Calculated properties

When Pd2Ge (space group I4/mmm, No. 139) is calculated with r2SCAN, the density ρ is 9.61 g/cm3, the energy relative to competing phases is 79 meV/atom, the atomization energy per atom is 4.47 eV atom⁻¹ and the density of states at the Fermi level is 0.29 per eV per atom. In the lab, Pd2Ge (Fe2P type, P-62m) shows a density of 10.69 g/cm³ (X-ray density). We ran r²SCAN+U on murdochite-type Mg6MnO8 and found that its density ρ is 3.73 g/cm3 and its energy relative to competing phases is -13 meV/atom. When cubic aluminium antimonide is calculated with r²SCAN+rVV10, the density ρ is 4.23 g/cm3, the energy relative to competing phases is -238 meV/atom and the atomization energy per atom is 3.51 eV atom⁻¹. When AlSb (F-43m) is measured, the density is 4.26 g/cm³ (300 K) and the cohesive energy is 3.6 eV per atom. We ran r2SCAN on Zr8C4N (space group R-3m, No. 166) and found that its density ρ is 6.39 g/cm3, its energy relative to competing phases is 24 meV/atom, its atomization energy per atom is 7.20 eV atom⁻¹ and its density of states at the Fermi level is 0.28 per eV per atom. When Y3Ga3Al2SnO14 (space group P321, No. 150) is calculated with r2SCAN, the density ρ is 5.19 g/cm3, the energy relative to competing phases is 73 meV/atom and the atomization energy per atom is 5.96 eV atom⁻¹. When Sc5Se7 (space group C2/m, No. 12) is calculated with r2SCAN, the density ρ is 4.84 g/cm3, the energy relative to competing phases is 67 meV/atom, the atomization energy per atom is 5.05 eV atom⁻¹ and the density of states at the Fermi level is 0.23 per eV per atom. We ran PBEsol on Co3Pd4 (space group C2/m, No. 12) and found that its density ρ is 10.99 g/cm3, its energy relative to competing phases is 68 meV/atom and its density of states at the Fermi level is 1.01 per eV per atom. We ran r²SCAN+rVV10 on Al2SnTe (space group I-42d) and found that its density ρ is 4.15 g/cm3, its energy relative to competing phases is 82 meV/atom and its atomization energy per atom is 3.50 eV atom⁻¹. When La3ScSe6 (space group R-3, No. 148) is calculated with r²SCAN+rVV10, the density ρ is 5.03 g/cm3, the energy relative to competing phases is 91 meV/atom and the atomization energy per atom is 5.50 eV atom⁻¹. When AgCd2AlS4 (space group I-4, No. 82) is calculated with r2SCAN, the density ρ is 4.36 g/cm3, the energy relative to competing phases is 10 meV/atom and the atomization energy per atom is 3.40 eV atom⁻¹. When Zr3N (space group P6322, No. 182) is calculated with r2SCAN, the density ρ is 6.52 g/cm3, the energy relative to competing phases is -3 meV/atom, the atomization energy per atom is 6.50 eV atom⁻¹ and the density of states at the Fermi level is 0.39 per eV per atom. We ran r²SCAN+rVV10 on In2GeS (space group I-42d, No. 122) and found that its density ρ is 5.07 g/cm3, its energy relative to competing phases is 33 meV/atom and its atomization energy per atom is 3.43 eV atom⁻¹. We ran r²SCAN+rVV10 on Cr2SiO4 (chromous orthosilicate) (space group Fddd, No. 70) and found that its density ρ is 4.34 g/cm3, its energy relative to competing phases is 113 meV/atom and its atomization energy per atom is 5.77 eV atom⁻¹. When Mn2CoSn (space group Imm2, No. 44) is calculated with r2SCAN, the density ρ is 7.91 g/cm3, the energy relative to competing phases is 142 meV/atom, the atomization energy per atom is 3.64 eV atom⁻¹ and the density of states at the Fermi level is 0.56 per eV per atom. When ordered MgTe0.5S0.5 (space group I-42d, No. 122) is calculated with r²SCAN+rVV10, the density ρ is 3.16 g/cm3, the energy relative to competing phases is 55 meV/atom and the atomization energy per atom is 3.61 eV atom⁻¹. We ran r2SCAN on Ti3TcRh2 (space group P4/mmm, No. 123) and found that its density ρ is 8.41 g/cm3, its energy relative to competing phases is 5 meV/atom, its atomization energy per atom is 6.00 eV atom⁻¹ and its density of states at the Fermi level is 0.59 per eV per atom.